Calculated properties

- Sr4HfNb3O12 [P-1]: SevenNet-0 (machine-learned potential) volume 13.6 Å³ per atom
- epsilon-Cu3Sn [No. 59], (100)-oriented surface, 8.5 Å thick layer: DFT-PBE density of states within about 0.2 eV of the Fermi level 0.313 states/eV per atom
- Ti3VWSi3 [No. 182]: DFT-r2SCAN density 6.543 g/cm³, mean distance to the nearest neighbour 2.537 Å, lattice constant a 7.357 Å, lattice constant c 5.009 Å, mean distance from V to its 8 nearest neighbours 2.563 Å, mean distance from W to its 8 nearest neighbours 2.563 Å
- Si2CGe [P3m1], (11-20) surface, 3.5 Å film: DFT-PBE electron affinity 4.20 eV
- LuY [No. 166]: DFT-PBEsol volume 28.9 Å³ per atom
- Cs2KRbS6 [No. 8]: DFT-r2SCAN calculated smallest direct gap 1.823 eV
- Ge3Si [No. 12], (100)-oriented surface, hydrogen-terminated film, 6.5 Å thick: DFT-r2SCAN distance between the film's outermost nuclei other than H 3.962 Å, shortest distance between two atoms other than H 2.344 Å
- Hf3Nb2Ga3 [No. 193], neutral Hf antisite on the Nb site (Hf(Nb)), 32 atoms per supercell: DFT (LDA) density of states within about 0.4 eV of the Fermi level 0.578 states/eV per atom